Computed values

defect complex of an oxygen vacancy and an added sulfur atom near the a-SiO₂/a-InGaZnO₄ heterointerface (model 2) (1.7 Å into the a-SiO₂ from interface 1) was studied in r2SCAN (remark: one site in one model; shallow levels aren't counted), where its thermodynamically stable charge state with E_F at the valence band maximum of amorphous InGaZnO₄ equals 2 e and its stable charge state at the CBM of amorphous InGaZnO₄ equals 0.00 e.
V_O with NH added, near the amorphous Al₂O₃/amorphous InGaZnO₄ interface (1.5 Å into the a-InGaZnO₄ from interface 1) was studied in HISS (remark: one site in one model; shallow levels aren't counted; the passivant doesn't stay bonded at the defect; includes a wider rearrangement of the stack), where its thermodynamically stable charge state with E_F at the valence band maximum of amorphous InGaZnO₄ equals 4 e and its stable charge state at the CBM of amorphous InGaZnO₄ equals 0.00 e.
oxygen vacancy with 2 incorporated hydrogen atoms near the interface of amorphous HfO₂ on amorphous InGaZnO₄ (6.3 Å into the a-InGaZnO₄ from interface 1) was studied in TASK (remark: one site in one model; shallow levels aren't counted; the passivant doesn't stay bonded at the defect; a nearby site is lower; a lower state of another sort isn't counted; includes a wider rearrangement of the stack), where its thermodynamically stable charge state with E_F at the valence band maximum of amorphous InGaZnO₄ equals 4 e and its stable charge state at the CBM of amorphous InGaZnO₄ equals 2 e.